Q: What does LDA give for a rutile TiO2/HfO2 (110) superlattice (2/1 cation-plane stacking, stress-free, P-1 symmetry, parent rutile axes (a ≤ b)) (remark: the same calculation in PBEsol on the r2SCAN+rVV10 structure missed its lab check; the rutile cell can't hold a distortion that may lower it)?
A: The ε_∞ along a is 5.91, the high-frequency dielectric constant along b is 5.87 and the ε_∞ along c is 7.02.

Task: estimate the PBEsol on r2SCAN+rVV10 geometries result for a rutile TiO2/SiO2 (101) superlattice (2 + 1 cation layers per period, relaxed at zero stress, P21/c, referred to the ideal rutile unit cell axes) (remark: this method missed its lab check).
Answer: ε_∞ along a 5.77, high-frequency dielectric constant along b 5.99 and ε_∞ along c 6.81

Task: estimate the LDA result for rutile TiO2 with 1 Zn for Ti and 1 O vacancy in 16 formula units (lowest arrangement found, stress-free, space group Cm, the ideal rutile cell's axes a ≤ b) (remark: the same calculation in PBEsol on the r2SCAN+rVV10 structure missed its lab check).
Answer: ε_∞ along a 6.85, high-frequency dielectric constant along b 6.85 and ε_∞ along c 8.10

Task: estimate the GGA-PBEsol result for the rutile phase of TiO2 ((001)-oriented film under -3% epitaxial strain, P42/mnm symmetry, axes of the ideal rutile cell, a ≤ b) (remark: the same calculation in PBEsol on the r2SCAN+rVV10 structure missed its lab check).
Answer: ε_∞ along a 7.65, high-frequency dielectric constant along b 7.65 and ε_∞ along c 8.65